Calculated properties

thermal ABC-type ALD of NbSi$_2$ (A = NbI$_5$, B = SiHCl$_3$, C = H$_2$) on Si-terminated NbSi$_2$(10$\bar{1}$2) (doses: 10 Pa for 2 s then 100 Pa for 10 s then 100 Pa for 10 s, with 5 s purges) was studied in a mean-field microkinetic model on RPBE//rev-vdW-DF2 (worse than guessing on published processes) (remark: this model missed its lab check; saturation is unsure, as dense layers rebuild the surface; etching; that may be false, as this functional puts deposition too far uphill; the amount may depend on the film's assumed reach), where its net Nb GPC at 100 °C equals -3.0 atoms/nm², its net Si GPC at 100 °C equals -6.0 atoms/nm², its net Nb GPC at 200 °C equals -5.0 atoms/nm², its net Si GPC at 200 °C equals -10 atoms/nm², its net Nb GPC at 300 °C equals -5.0 atoms/nm² and its net Si GPC at 300 °C equals -10 atoms/nm².